First-principles data

Formula  Space group  System  Functional  Result
Ba₂Hf₂O₅S  No. 47  P = 6 GPa  DFT (PBEsol)  computed lowest direct band-gap energy E_dir 2.151 eV
LaY₂AlO₆  No. 156  -  DFT (PBE)  electron effective mass m* 0.58 mₑ
ScInNb₂S₄Se₄  -  sheet  DFT (PBE)  a 7.166 Å; cell parameter along the b axis 13.12 Å; average nearest-neighbour interatomic distance 2.506 Å; vertical distance between the top and bottom atoms 3.119 Å
ZrTi₂TaVN₅  No. 44  [001] axis strained uniaxially by -4.5%  DFT (PBE)  longest Ta bond length in the first coordination shell 2.186 Å; avg. transverse strain ε_T 1.338 %